We ran r²SCAN on Ag_{Ga} in gallium phosphide (GaP) (total magnetic moment 1 μB for q = -1 and 0 μB for q = -2) (remark: this method missed its lab check) and found that its double acceptor level (2-/-) above E_v is 0.69 eV and its double acceptor level (2-/-) below E_c is 1.16 eV. When OH adsorbed on hydroxylated tetragonal SrTiO3(001), SrO-ended, with 3.3 OH that bridge two Sr and 3.3 lattice OH per nm² (0.83 intact molecules per nm²) is calculated with ωB97M-V//r2SCAN+rVV10 (remark: not checked against measurements; the real surface's reconstruction is left out; the surface is metastable, as it has a lower form), the adsorption energy (negative if bound) is -1.14 eV.